Calculations on In2Al3As4Sb [Imm2] (on the lattice of Ga2Al3As4Sb) with DFT-PBEsol yield an electron effective mass m* of 0.20 m0.
Calculations on tetragonal O6 Sc2 Sr3 [#139] (sheared by +2.25% between the [100] and [001] axes) with DFT-PBEsol yield an electron effective mass m* of 1.31 m0.
Calculations on MgZn5S4Se2 [P3m1] (at 1 GPa) with DFT-PBEsol yield an electron effective mass m* of 0.16 m0.
Calculations on hexagonal Kr [#194] (pressure: 4 GPa) with rev-vdW-DF2 yield an electron effective mass m* of 0.36 m0. When Kr (solid, Fm-3m) at ambient pressure is measured, the electron mass is 0.5 m_e (from Wannier series of methyl iodide impurity, impurity absorption spectra).
Calculations on triclinic Al1 As1 Ga3 P2 Sb1 [#1] with DFT-PBEsol (remark: doubtful: the gap is so narrow that the bands may be inverted) yield an electron effective mass m* of 0.09 m0.
With TPSS, we obtain for B2 MgO (pressure: 8 GPa) an electron effective mass m* of 0.29 m0.
With DFT-r2SCAN, we obtain for monoclinic Bi1 S2 [#15] an electron effective mass m* of 0.23 m0.
With rev-vdW-DF2, we obtain for Al4Ge4Te3S [Pm] an electron effective mass m* of 0.12 m0.
Calculations on trigonal Ga1 H1 Si1 Sr1 [#156] ((10-10)-plane biaxial strain: +2.4%) with rev-vdW-DF2 yield an electron effective mass m* of 0.26 m0.
With SCAN+rVV10, we obtain for monoclinic C$_{7}$H$_{6}$N$_{2}$ [#4] (pressure: 1.5 GPa) an electron effective mass m* of 2.73 m0.
Calculations on Sr2V2O7 [C2/m] with DFT-PBEsol (remark: doubtful) yield an electron effective mass m* of 2.11 m0.
With TASK, we obtain for tetragonal Cd3 Te5 Zn2 [#119] an electron effective mass m* of 0.14 m0.
With LDA+U, we obtain for rhombohedral Pb1 S1 Se1 Sr1 [#160] an electron effective mass m* of 0.22 m0.
With rev-vdW-DF2, we obtain for trigonal Al6 S1 Se3 Te2 [#156] an electron effective mass m* of 0.41 m0.
With HLE16, we obtain for ZnHgS2 [P21/m] an electron effective mass m* of 0.32 m0.
With r2SCAN+D3(BJ), we obtain for monoclinic C$_{4}$H$_{7}$I$_{2}$NS$_{2}$ [#9] (pressure: 5 GPa) (remark: doubtful) an electron effective mass m* of 5.29 m0.
With AM05, we obtain for triclinic F1 O3 Se1 Y1 [#2] an electron effective mass m* of 1.91 m0.
Calculations on monoclinic As4 Be1 Mg1 Pb1 Si1 [#5] with DFT-r2SCAN yield an electron effective mass m* of 0.20 m0.
With mTASK, we obtain for rhombohedral As1 O3 Sc1 [#160] an electron effective mass m* of 2.22 m0.
Calculations on orthorhombic Au1 Na1 Se1 [#63] with DFT-r2SCAN (remark: doubtful) yield an electron effective mass m* of 0.43 m0.
Calculations on NaBiW2O8 [C2/m] with DFT-r2SCAN yield an electron effective mass m* of 1.35 m0.
Calculations on monoclinic Bi1 K5 O5 [#12] with mBJ yield an electron effective mass m* of 1.35 m0.
With WC, we obtain for tetragonal Hg1 Li2 Se4 Si1 [#121] an electron effective mass m* of 0.16 m0.
With DFT-PBEsol, we obtain for GaSbO4 [C2/m] (+2.25% shear strain between [010] and [001]) an electron effective mass m* of 0.22 m0.
With r2SCAN+D3(BJ), we obtain for monoclinic C$_{12}$H$_{12}$S$_{4}$ [#14] (pressure: 3 GPa) an electron effective mass m* of 6.29 m0.
With r2SCAN+rVV10, we obtain for trigonal Pt1 S6 Sn1 Ti1 [#163] an electron effective mass m* of 1.16 m0.
With PBEsol+D3(BJ), we obtain for monoclinic C$_{12}$H$_{30}$I$_{4}$N$_{2}$ [#12] (pressure: 6 GPa) an electron effective mass m* of 1.16 m0.
With BLYP, we obtain for trigonal Cl6 Cs1 Hg1 Tl1 [#149] an electron effective mass m* of 0.85 m0.
Calculations on tetragonal Br1 Ca3 Cl2 Sb1 [#123] with DFT-r2SCAN yield an electron effective mass m* of 0.42 m0.
With DFT-HSE06, we obtain for Li5NI2 [Immm] (remark: doubtful) an electron effective mass m* of 0.32 m0.
Calculations on monoclinic Li1 O2 Sb1 [#11] with DFT (LDA) (remark: doubtful) yield an electron effective mass m* of 0.96 m0.
Calculations on trigonal Ga1 N8 Sc1 Y6 [#156] (at the lattice parameters of ScIn$_{6}$GaN$_{8}$) with DFT-HSE06 yield an electron effective mass m* of 0.35 m0.